{"compound": "SnZnO3", "space_group": "C2/m, No. 12", "system": "+3.6% uniaxial strain along [010]", "method": "rigid-ion Morse (force field)", "strain energy E_s [meV per atom]": 10.82, "applied uniaxial stress (σ > 0 for tension) [GPa]": 7.819}
{"compound": "PbF2", "space_group": "Fm-3m, No. 225", "system": "+3% biaxial strain in the (111) plane, other dimensions held", "method": "LAK", "strain energy E_s [meV per atom]": 13.69, "average in-plane normal stress (+ tensile, − compressive) [GPa]": 4.379}
{"compound": "hexagonal La2O3", "space_group": "P-3m1", "system": "+3% biaxial strain in the (0001) plane", "method": "PBE+D3(BJ)", "strain energy E_s [meV per atom]": 19.30, "average in-plane normal stress (+ tensile, − compressive) [GPa]": 6.007}
{"compound": "tetragonal PbTiO3", "space_group": "P4mm", "system": "+2.4% uniaxial strain along [001]", "method": "PBEsol", "remark": "doubtful: it relaxed to a cell whose proportions differ from the given one's by over 8%", "strain energy E_s [meV per atom]": 0.232, "applied uniaxial stress (σ > 0 for tension) [GPa]": 0.265}